Calculated properties

r2SCAN gives Mo3Zn2N (P4132) an energy of formation of -0.20 eV/atom.